First-principles data

r2SCAN+U gives wurtzite MnO (space group P63mc) (at 300 K) a phonon thermal conductivity along the a axis of 17 W/m-K, a lattice contribution to the b-axis thermal conductivity of 17 W/m-K and a κL,c of 23 W/m-K. Experiment gives MnO (Fm-3m) a thermal conductivity of 11 W/(m K) (298 K).
r2SCAN gives RhSnTe (space group #14) (calculated at 300 K) a phononic part of the thermal conductivity of 11 W/m-K, an isotopically pure lattice thermal conductivity of 12 W/m-K, a lattice thermal conductivity at a grain size of 100 nm of 6.0 W/m-K, a phonon thermal diffusivity of 6.3 mm²/s, a constant-volume heat capacity of 1.75 MJ/(m³ K) and an anharmonic phonon line width in % of frequency (heat-capacity-weighted average) of 0.40.